Calculations on CuIn3As2Se2 [P-4m2] with DFT-LDA yield a ΔE$_{f}$ of -0.30 eV/atom. With DFT-LDA, we obtain for IrCu$_{3}$Al$_{2}$ [Cmmm] a density of states within about 0.2 eV of the Fermi energy of 0.432 states/eV per atom. Calculations on InAl4Sb4P [Cm] with PET-MAD-S 1.6+D3(BJ) (machine-learned potential) yield a cell volume per atom of 27.9 Å3/atom. With HISS+SOC, we obtain for BaAs$_{3}$ [C2/m] (remark: doubtful) a calculated VBM–CBM gap of 0.37 eV. Calculations on AuZn$_{4}$ [I4/mmm] with r2SCAN meta-GGA (remark: without LO-TO splitting) yield an ω$_{max}$(Γ) of 191 1/cm. Calculations on GeZr$_{2}$C$_{3}$ [P3m1] with B3PW91 yield a calculated VBM–CBM gap of 1.71 eV. Calculations on 2H-NbS2 [P63/mmc] with r2SCAN+D3(BJ) yield a length of lattice vector a of 3.333 Å, a c-axis lattice parameter of 11.95 Å, a theoretical density of 4.536 g cm⁻³, an average nearest-neighbor distance of 2.472 Å, a d$_{min}$(S–first shell) of 2.472 Å and a maximum first-shell bond length around sulfur of 2.472 Å. In experiments on it, a = 3.31, c = 11.89 Å (hexagonal, two-layer) and the density is 4.41 g/cm³ (hexagonal). Calculations on Ir$_{3}$Ru [Imm2] with SevenNet-0 (machine-learned potential) yield a cell volume per atom of 14.4 Å3/atom. With mBEEF, we obtain for Pb$_{6}$CdSe$_{7}$ [I4/mmm] a ΔE$_{f}$ of -0.52 eV/atom. With DFT (PBEsol), we obtain for PtZn$_{3}$ [P6$_{3}$/mmc] a density of states within about 0.2 eV of the Fermi energy of 0.300 states/eV per atom, a polycrystalline shear modulus in the Voigt-Reuss-Hill approximation of 46.10 GPa, a Young's modulus E in the Hill approximation of 125.3 GPa, a C11 of 210.1 GPa, a C12 of 122.3 GPa and a C13 of 113.0 GPa. Calculations on SrNiBr6 [R-3m] (on the lattice of RaNiBr6) with PET-MAD-S 1.6 (machine-learned potential) (remark: without LO-TO splitting) yield an ω$_{max}$(Γ) of 256 1/cm. Calculations on SiSSe [Cmmm] with DD-RSH-CAM yield a calculated VBM–CBM gap of 3.67 eV.